1. tetragonal Mo2Au (I4/mmm): r2SCAN volume 16.1 Å³/atom
2. monoclinic Be2Sn2P3As (C2): vdW-DF2 theoretical band gap 0.77 eV
3. Zr4S5Te3 (Pm): r2SCAN+D3(BJ) density 4.795 g/cm³, mean distance to the nearest neighbour 2.638 Å, lattice constant a 6.535 Å, lattice constant b 3.786 Å, lattice constant c 12.72 Å, β of the conventional cell 92.51 °
4. CsRb3Na2Li2Te4 (Fmm2): B3LYP theoretical band gap 3.34 eV
5. rhombohedral Cu4In2Sn (R-3m), at p = 3 GPa: PBEsol volume 16.4 Å³/atom
6. tetragonal NiAu2 (I4/mmm): TM reflectance at 589 nm 60.88 %, refractive index at 589 nm 2.504, extinction coefficient at 589 nm 3.651, refractive index at 193 nm 1.502, extinction coefficient at 193 nm 1.646
7. trigonal SrMg2Sb2O8 (P-3), in the SrMg2P2O8 lattice: r2SCAN mean distance to the nearest neighbour 1.868 Å, mean distance from the Sb site to its 4 nearest neighbours 1.842 Å
8. orthorhombic CsMg3CdP3 (Pmm2): r2SCAN theoretical band gap 1.66 eV
9. tetragonal PbGe3 (P-4m2), (110) plane strained biaxially by -1%: HSE06 theoretical band gap 0.00 eV
10. hexagonal Mo2Al2C (P6_3/mmc), in the Mo2Ga2C lattice: r2SCAN mean distance to the nearest neighbour 2.278 Å, mean distance from the Al site to its 10 nearest neighbours 2.899 Å
11. CdAl4Sb4Te (R3m): PET-OMAD-S (machine-learned potential) (remark: without LO-TO splitting) top optical phonon 325 cm-1
12. orthorhombic Cs8AgAuBr6 (Immm): PBEsol mean electron mass 0.58 m_e
13. tetragonal CuGaSb (I4mm): PET-MAD-S 1.6 (machine-learned potential) (remark: doubtful: it includes the strain energy of another functional's geometry) energy of formation 0.25 eV/atom
14. CdHg3MgSe5 (Imm2), at 3 GPa: HSE06 theoretical band gap 0.89 eV
15. monoclinic Fe2NiPdTe8 (C2/m): PBEsol density of states within about 0.4 eV of the Fermi level 0.722 states/eV per atom, spin polarisation near the Fermi level -25.67 %, largest spin moment on one atom 0.625 μB
16. triclinic InPS3Se (P1): PET-OMat-S (machine-learned potential) volume 27.4 Å³/atom
17. trigonal Cu2Si3 (P-3m1): SCAN density of states within about 0.2 eV of the Fermi level 0.337 states/eV per atom
18. L21 FeCo2Ge, (110) plane strained biaxially by -2%: SevenNet-l3i5 (machine-learned potential) energy relative to the unstrained cell 6.703 meV/atom, mean in-plane stress, positive in tension -4.789 GPa
19. tetragonal PdCuAsO (P4/nmm): SevenNet-l3i5 (machine-learned potential) elastic constant C11 124.5 GPa, elastic constant C12 147.9 GPa, elastic constant C13 54.30 GPa, elastic constant C33 77.68 GPa, elastic constant C44 10.53 GPa
20. tetragonal HfZrZn12In2 (I4/mmm): r2SCAN elastic constant C33 100.6 GPa, elastic constant C44 19.96 GPa, Poisson's ratio (Hill average) 0.347, longitudinal speed of sound in a polycrystal 3.935 km/s, transverse speed of sound in a polycrystal 1.906 km/s, elastic Debye temperature 250.0 K
21. V3InN (Cmcm): PBEsol+DMFT largest lasting moment of a d shell in the paramagnet 0.271 μB, largest instantaneous moment of a d shell 1.885 μB, mass enhancement of the quasiparticles 1.384
22. Li2Ba2PBi (P-6m2): r2SCAN hole mass (harmonic mean over directions) 0.290 m_e
23. cubic Cu7Cd (Fm-3m), at p = 20 GPa: M06-SX theoretical band gap 0.00 eV
24. orthorhombic W2MoGe6 (C222): HSE06 energy of formation 0.06 eV/atom